- Mo(N(CH₃)₂)2* → Mo(N(CH₃)₂)* + N(CH₃)₂* on the Mo(111) surface: rev-vdW-DF2 breaking Mo-N bond distance at the TS 3.69 Å, transition-state imaginary-mode wavenumber with immobile slab atoms, sign dropped 46 cm-1, transition-state net Bader charge of the adsorbate -0.76 e, ZPE(TS) − ZPE(reactant state) -0.04 eV
- Si dangling bond (three C back bonds) near the interface of SiO₂ with the polar faces of 4H-SiC, 0.8 Å into the 4H-SiC from interface 1, the Si face, (0001), of 4H-SiC against SiO2, total charge 0, reaction: Si-H → bare Si + H in a nearby bond: RPBE (remark: one path at one site in one model; the bonds that change differ from those named; the same calculation in HSE06 missed its lab check) energy of the final state relative to the neutral passivated site alone 2 eV
- aqueous cleavage of the B-N bond of B(OH)2-NHBH2 (a cluster model of boron nitride) by HF with H3O⁺, 3 extra explicit H2O, [preassociated etchant] = 1 M, associative mechanism: PBE0-D3(BJ)/SMD//B3LYP-D4 (remark: this method missed its lab check; the change with temperature is unreliable) log10(k_Eyring/s⁻¹) per bond at 80 °C with 1 mol/L pre-associated etchant 2.1
- the gas-phase reaction B(NEt2)3 → B(NHEt)(NEt2)2 + C2H4: PBE0-D3(BJ) (remark: not checked against measurements) enthalpy of activation at 298 K (one step) 290.9 kJ/mol, one-step activation entropy at 298 K and 1 bar 5 J/(mol K)
- a free-standing (111) film of 5 cation layers cut from cubic P-43m ZrO2, with 4 H2O taken up on each face per 45 Å² cell: r2SCAN+rVV10 (remark: not checked against measurements; the film left that phase as it relaxed, and what it became depends on the search; some molecules are loosely bound and turn easily; sensitive to the arrangement of H) mean bond length of OH with 2 nearest-neighbour cations at the face of higher vacuum energy 2.16 Å, average Bader charge of OH bridging 2 cations on the termination with the higher vacuum level -0.70 e, mean Bader charge of H2O bound to no cations (at the face with the higher vacuum level) 0.00 e, mean d(cation–H₂O) for H₂O bonded to 1 cation on the face with higher E_vac 2.38 Å, mean Bader charge on H₂O coordinated to 1 cation on the higher-vacuum-level side 0.01 e
- monoclinic HfO₂, Sc at the Hf position (Sc_{Hf}), charge 0, spin 1/2, about C1 symmetry, nucleus: Sc with 7 O at 2.05 to 2.33 Å, part of the defect, 2.19 Å from the atom with the most spin: PBEsol on HSE06 geometries (remark: a lower, rearranged state exists) spin density integrated over the atom's Voronoi cell -0.009 electrons
- thermal ALD of Ru on Ru(101̄5) using Ru(tmm)(CO)₃ and H₂O, doses: 10 Pa for 2 s then 100 Pa for 10 s, with 5 s purges, tmm: trimethylenemethane: a mean-field microkinetic model on r2SCAN+rVV10//rev-vdW-DF2 (worse than guessing on published processes) (remark: this model missed its lab check; every site acts as a step edge in the model; the precursor already loosens a ligand as it lands; the model has no sink for the precursor's carbon, so any that stays limits growth) lower limit of the ALD temperature window (scanned from 50 to 400 °C) 225 °C
- InGaZnO₄ (amorphous), Zn atom (neighbours O at 1.91, 1.91 and 2.06 Å; nearest metal Ga at 3.05 Å; 2.19 Å from the defect) at an O vacancy (charge +2; the missing O was bonded to 1 In and 3 Zn; nearest metals Zn at 2.2 Å, In at 2.2 Å, Zn at 2.4 Å, Zn at 2.5 Å and Zn at 3.3 Å): LAK ΔSCF on r2SCAN geometries (remark: not checked against measurements; a learned potential made the glass; without the cell's charged background, about 0.2 eV higher per unit of positive charge) XPS chemical shift ΔEb of the Zn 2p level relative to its mean in the defect-free film 1.29 eV
- hydroxylated alpha-Al₂O₃ (0001) carrying 15.3 × 10¹⁴ bridging OH/cm², band of the bend of OH bonded to two Al (the lower in wavenumber of 2 such; one mode per cell) at the reacting site before the step O-H* + SiH3(NSi2H6) → O-SiH3* + disilazane, 1.4 nm² surface cell: PBEsol (remark: not checked against measurements; less sure, as it couples to atoms that were held) IR intensity per cell with the field normal to the surface 6.1 km/mol
- reaction Ni(PF3)4* → Ni(PF3)3* + PF3* on Al/Ni-terminated NiAl(110) precovered with 4.9 Al(CH3) per nm², supercell area of 1.64 nm²: RPBE//rev-vdW-DF2 (remark: only an estimate, as no saddle converged) Ea,rev (from separately adsorbed products) 0.82 eV
- Ga₂O₃ (amorphous), O atom (bonded to 3 Ga; 2.85 Å from the defect) at an O vacancy (charge 0; the missing O was bonded to 3 Ga; nearest metals Ga at 1.5 Å, Ga at 1.6 Å, Ga at 2.5 Å, Ga at 3.3 Å and Ga at 3.3 Å): LAK on r2SCAN geometries (remark: such values missed their lab check; a learned potential made the glass) nuclear quadrupole coupling constant C_Q of ¹⁷O 4.56 MHz
- gas-phase reaction TeH(SiMe3) → TeH + SiMe3: CCSD(T)//PBE0-D3(BJ) (remark: spin-orbit coupling is treated only roughly) BDE at 298 K 285.5 kJ/mol
- aqueous reaction Si(OH)2(OSiH3)(C(CH3)3) + H2O → Si(OH)3(C(CH3)3) + SiH3(OH), purely implicit solvation in pure water, undissociated molecules at 1 M: PBE0-D3(BJ)/SMD//B3LYP-D4 (remark: checked against only a few measurements) ΔG_rxn at 25 °C 6.8 kJ/mol
- the gas-phase reaction SeBr → Se + Br: CCSD(T)//PBE0-D3(BJ) BDE at 298 K 214.2 kJ/mol
- AlCl₃ adsorption on clean P4_2/mnm TiO₂(110), molecular adsorbate, areal density 0.87 nm⁻²: HSE06-D3//r2SCAN+rVV10 (remark: not checked against measurements; depends on the slab's thickness) adsorption energy using one-half the total energy of free Al₂Cl₆ as the zero -2.12 eV
- AlHF* → AlF* + H* on Al/Ir-terminated IrAl(110): harmonic transition-state theory on r2SCAN+rVV10//rev-vdW-DF2 (remark: the same calculation in rev-vdW-DF2 missed its lab check on barriers; a bond is so stretched that an adsorbate may be little more than its pieces) log10 kf(200 °C) in s⁻¹ 12.0, log10 kf(300 °C) in s⁻¹ 12.2, log10 kf(400 °C) in s⁻¹ 12.4